Computed values

Within r²SCAN-D4/SMD//B3LYP-D4, OH⁻-induced splitting of Ge(OH)-OGeOH (GeO model cluster) at its Ge–O bond under aqueous conditions (extra explicit waters: 3, etchant: 1 M, mechanism: associative) (remark: this method missed its lab check; the change with temperature is unreliable) is found to have a log10 of the Eyring rate per bond in s⁻¹ (80 °C, 1 mol/L of etchant) of 2.5. Within r²SCAN+rVV10, Si₂N₂O, amorphous phase (remark: a learned potential made the glass) is found to have a density of 2.84 g/cm³. Within DD-PBE0 on HSE06 geometries, Al on Si's site next to interstitial Li in α-quartz SiO2 in P3221 (charge -1, spin 1/2, about C1 symmetry, nucleus: Li with 4 O at 1.83 to 1.96 Å, 1 Al at 2.56 Å and 1 Si at 2.62 Å, part of the defect, 3.45 Å from the atom with the most spin) (remark: this charge is never the stable one) is found to have an isotropic ⁷Li hyperfine coupling a of 10.5 MHz, an axial ⁷Li hyperfine coupling b (A∥ = a + 2b) of 1.59 MHz, a quadrupole coupling eQVzz/h of ⁷Li of 0.07 MHz and a net spin on the atom (in its Voronoi cell) of 0.014 electrons. Within DD-r²SCAN, a nearest-neighbor Ba_Hf–Cuᵢ pair in baddeleyite-type hafnium dioxide (lowest-energy structure taken separately for each charge) (remark: not checked against measurements) is found to have a relaxation volume (charge -3, Fermi level at the valence band top) of 33.0 Å³, a relaxation volume (charge -3, Fermi level at the conduction band bottom) of 29.3 Å³, a slope of the formation energy with tensile biaxial strain in the (001) plane (charge -3, Fermi level at the valence band top) of -689 meV/% and a slope of the formation energy with tensile strain under uniaxial stress along [100] (charge -3, Fermi level at the valence band top) of -391 meV/%. Au at an Ta site in a-Ta₄N (mean of the per-site values) was studied in PBEsol on r²SCAN geometries (remark: not checked against measurements; a learned potential made the glass; some hops differ from the host atom's; only 2 sites gave a value; sites were chosen for an easy hop of the host's atom), where its binding energy to a neighbouring Ta vacancy (positive if they attract) equals -0.02 eV and its activation energy of the vacancy hop relative to Ta's own (barrier difference less binding) equals 0.32 eV. Within r²SCAN on r²SCAN+rVV10 geometries, a surface Pd atom (bonded to 9 Pd, and to C of the adsorbate; 0.2 Å above the adsorbate-free surface's top heavy atom; one of 2 alike) beside reacted GaEt3 (split into C2H5Ga (on Pd) and 2 × C2H5 (on Pd)) on bare Pd(111) (coverage 0.95 per nm²) (remark: other products may be lower) is found to have a Bader charge of Pd (ground state) of 0.07 e and a Bader charge of Pd (with the core hole, counting its charge) of 0.21 e. an N vacancy with 2 H atoms added near the interface between Si₃N₄ and the polar faces of Al₀.₂₅Ga₀.₇₅N (1.2 Å into a-Si₃N₄ from interface 1, where Si₃N₄ meets the metal-polar (0001) face of Al₀.₂₅Ga₀.₇₅N) was studied in HISS (remark: one site in one model; a metastable level in HSE06; the same calculation in HSE06 missed its lab check), where its transition level above valence band of Al0.25Ga0.75N (+2/+1) equals 1.21 eV, its transition level above valence band of Al0.25Ga0.75N (+1/0) equals 4.52 eV and its transition level above valence band of Al0.25Ga0.75N (0/-1) equals 3.59 eV. antipolar orthorhombic (Pbca) ZrO2 with Al on 6.25% of the cation sites and compensating vacancies on 1.56% of the O sites, with the dopants filling adjacent cation planes in turn, normal to the polar phase's b axis (stress-free, Zr30Al2O63 cell) was studied in r²SCAN+rVV10 (remark: not checked against measurements), where its shortest edge of the pseudocubic cell equals 5.021 Å, its middle edge of the pseudocubic cell equals 5.069 Å and its longest edge of the pseudocubic cell equals 5.232 Å. A Zn atom (bonded to 4 O; 3.30 Å from the defect) at an O vacancy (charge +2; the missing O was bonded to 3 Ga; nearest metals Ga at 2.5 Å, Ga at 3.3 Å, Zn at 3.3 Å, Zn at 3.4 Å and Ga at 3.5 Å) in amorphous oxide of Ga and Zn in the atomic ratio 2:1 was studied in r2SCAN (remark: such values missed their lab check; a learned potential made the glass; includes a lasting rearrangement of the glass), where its quadrupole coupling C_Q of ⁶⁷Zn equals -16.8 MHz and its field-gradient asymmetry η equals 0.71. a bilayer of MoSSe (Se-Mo-S from the bottom) on MoSSe (S-Mo-Se from the bottom) sliding from AbA BcB to AbA CaC stacking (under a vertical pressure of 2 GPa, sites lettered from the bottom, anions in capitals) was studied in LDA (remark: the same calculation in r2SCAN+rVV10 missed its lab check), where its width of a shear domain wall (Frenkel-Kontorova model) equals 2.76 nm. magnesium and tantalum co-doped HfO₂, monoclinic P21/c polymorph, 3.12% and 6.25% of cation sites respectively (cell and ions relaxed to zero stress, single Hf₂₉Ta₂MgO₆₄ SQS cell) was studied in r²SCAN+rVV10 (remark: not checked against measurements), where its energy relative to the polar Pca21 phase equals -43.3 meV per formula unit. Within r2SCAN, an O atom (bonded to 1 In and 2 Ga; 2.65 Å from the defect) at interstitial H (charge +1; as a hydroxyl; nearest metals In at 2.5 Å, Ga at 2.5 Å, Ga at 2.7 Å, Ga at 3.1 Å and Ga at 3.1 Å) in amorphous oxide of In and Ga in the atomic ratio 1:1 (remark: such values missed their lab check; a learned potential made the glass; includes a lasting rearrangement of the glass) is found to have a quadrupole coupling C_Q of ¹⁷O of 4.87 MHz and a field-gradient asymmetry η of 0.33. Within r2SCAN, an O atom (bonded to 1 Ga and 3 Zn; 3.13 Å from the defect) at interstitial H (charge -1; as H on metal; nearest metals Zn at 1.6 Å, Zn at 1.7 Å, Zn at 2.9 Å, Zn at 3.1 Å and Ga at 3.2 Å) in amorphous oxide of Ga and Zn in the atomic ratio 1:2 (remark: not checked against measurements; a learned potential made the glass; usually not the lowest form at this charge; without the cell's charged background, about 0.2 eV higher per unit of positive charge; with the core hole its sign may differ) is found to have an initial-state O 1s binding-energy shift (relative to its element's mean in the defect-free film) of 0.45 eV and an initial-state O 1s binding-energy shift (relative to the same atom without the defect) of 0.14 eV. Within HSE06 ΔSCF on r²SCAN+rVV10 geometries, an F atom (bonded to C of the surface) of reacted ClF3 (split into ClF (with no bond to the surface), CH3F (with CH3 from the slab, with no bond to the surface) and F (on Si)) on Si(111) with a full monolayer of CH₃ in on-top sites (surface coverage 0.87 nm⁻²) (remark: other products may be lower; less sure, as electrons probably drifted into a level that the hole pulls down) is found to have a core-level F 1s binding energy (from the vacuum level of the adsorbate-free surface, calibrated to one measured line) of 691.42 eV. Within HSE06 (partly with r²SCAN force constants) + T-matrix and Boltzmann transport, a Crᵢ center in zinc-blende silicon carbide (+1 charge state with 5 unpaired e⁻, excluding scattering by free carriers) (remark: the same calculation in r2SCAN missed its lab check on dopants that give free carriers; the defect's scattering is probably a little low; leaves out scattering by the defect's spin or reorientation; may not be converged in the phonon mesh) is found to have a lattice thermal conductivity at 300 K (1e17 defects/cm³) of 539 W/(m K), a lattice thermal conductivity at 300 K (1e18 defects/cm³) of 523 W/(m K), a lattice thermal conductivity at 300 K (1e19 defects/cm³) of 424 W/(m K) and a lattice thermal conductivity at 300 K (1e20 defects/cm³) of 227 W/(m K). A Ta_Al center in α-aluminium oxide in R3̄c (N↑ − N↓ equivalent to 1 μB at q = +1 and 2 μB at q = 0) was studied in HSE06 (remark: such values missed their lab check), where its relaxation energy (charge +1, from the geometry of charge 0) equals 1.16 eV, its Huang Rhys factor (charge +1, from the geometry of charge 0) equals 15, its effective phonon energy (charge +1, along the +1/0 configuration coordinate) equals 70 meV, its relaxation energy (charge 0, from the geometry of charge +1) equals 1.17 eV, its Huang Rhys factor (charge 0, from the geometry of charge +1) equals 15 and its effective phonon energy (charge 0, along the +1/0 configuration coordinate) equals 66 meV. The reaction Si-Si + HCl → Si-Cl + H-Si of one molecule with one Si-Si bond in Si-rich a-SiN:H with 13 at.% H (Si₅₂N₅₆H₁₆ model) (d(Si–Si) = 2.43 Å, site selected for a low-lying TS, attacked Si (3 N + 1 Si), leaving Si (1 H + 2 N + 1 Si, at 106°, 110° and 117° to the bond)) was studied in r²SCAN+rVV10 (remark: this method missed its lab check on reaction energies; the glass is a bond-switching model; other bonds change too; the attacked bond doesn't fully break), where its free energy of reaction (each gas at 1 bar, 25 °C) equals 0.83 eV, its free energy of reaction (each gas at 1 bar, 400 °C) equals 1.46 eV and its free energy of reaction (each gas at 1 bar, 900 °C) equals 2.28 eV. Within RPBE//r²SCAN+rVV10, the etch step *Ga + *OH + HBr(g) → *Ga-Br + H2O(g) (HBr turning OH into H2O) on (0001) surface of GaN with three quarters of the topmost gallium atoms capped by OH and the remainder by H₂O (1.05 nm² supercell) (remark: not checked against measurements; other bonds change too; the polar slab has an unscreened field; the surface is metastable, as it has a lower form) is found to have a reaction energy (from the separated reactants to the separated products) of -0.22 eV and a reaction energy (from the separated reactants to the adsorbed products, before desorption) of 0.40 eV. Within RPBE//rev-vdW-DF2, the dissociation of Ni(CO)₄* into Ni(CO)₃* and CO* on the Si-terminated NiSi₂(111) slab precovered by CO at 5.2 per nm² (supercell area of 1.15 nm²) (remark: the surface itself rearranges; any barrier to entering the layer is left out) is found to have an energy of the transition state relative to the gas-phase reactant of 1.68 eV. Within PBE0-D3(BJ)//ωB97X-D3(BJ), the gas-phase dissociative electron attachment e⁻ + CoH(iPr-amd) → Co(iPr-amd)⁻ + H (iPr-amd: N,N'-diisopropylacetamidinato) (remark: not checked against measurements; a ground state's spin is unsure) is found to have a thermochemical threshold energy at 0 K of 2.57 eV. Within LAK with a full core hole on r²SCAN geometries, an O atom (neighbours Zn at 1.98 Å (which has 4 O), Zn at 2.02 Å (4 O), Zn at 2.10 Å (3 O), Zn at 2.16 Å (4 O), Zn at 2.30 Å (4 O); 2.86 Å from the defect) at an O vacancy (charge 0; the missing O was bonded to 4 Zn; nearest metals Zn at 1.5 Å, Zn at 1.5 Å, Zn at 1.9 Å, Zn at 2.4 Å and Zn at 3.4 Å) in amorphous oxide of Ga and Zn in the atomic ratio 1:5 (spectrum broadened by 1 eV, photon energies calibrated using the experimental ZnO peak) (remark: such values missed their lab check; a learned potential made the glass) is found to have an onset of the O K-edge absorption (where the cross-section reaches 0.25 Mb) of 531.33 eV, a centroid of the O K-edge absorption (over 528 to 548 eV) of 538.37 eV, a peak energy of the O K-edge absorption (1st of 4 peaks) of 534.0 eV, a peak energy of the O K-edge absorption (2nd of 4 peaks) of 538.1 eV, a peak energy of the O K-edge absorption (3rd of 4 peaks) of 542.6 eV and a peak energy of the O K-edge absorption (4th of 4 peaks) of 547.3 eV. A Gd_Hf center in hafnon (hafnium orthosilicate) was studied in r2SCAN, where its distance from the Gd atom to its nearest neighbour, O (charge 0) equals 2.17 Å and its displacement of the Gd atom from the lattice site (charge 0) equals 0.09 Å. Within ωB97M-V/C-PCM//B3LYP-D4, the aqueous cleavage of the Si-N bond of Si(NH2)3-NH2 (a cluster model of silicon nitride) by HF2⁻ (2 further explicit waters, etchant at 1 mol/L, associative path) (remark: this method missed its lab check) is found to have a Gibbs energy of the reactant complex relative to the separated reactants (25 °C) of 39.7 kJ/mol, a Gibbs energy of the first transition state relative to the separated reactants (Si-F forms, 25 °C) of 54.6 kJ/mol, a Gibbs energy of the first intermediate relative to the separated reactants (adduct, 25 °C) of -9.8 kJ/mol, a Gibbs energy of the second intermediate relative to the separated reactants (adduct, 25 °C) of -8.4 kJ/mol, a Gibbs energy of the second transition state relative to the separated reactants (Si-N breaks, 25 °C) of 17.2 kJ/mol and a Gibbs energy of the product complex relative to the separated reactants (25 °C) of -52.5 kJ/mol. Within RPBE on rescaled r²SCAN geometries, cleavage fracture on a (111) plane decorated with Os_Ir substitutional defects in iridium in Fm3̄m (Os coverage 3.91 atoms nm⁻² or 1 per 4 primitive 1×1 cells, no net cell charge, cleavage through a 2.22 Å interlayer gap) (remark: the same calculation in r2SCAN missed its lab check) is found to have a change in the relaxed work of separation per Os atom (its segregation energy from the crystal to the new surface, negative if it embrittles) of 0.29 eV and a relative change in the relaxed work of separation (from the pure crystal's) of 4.3 %.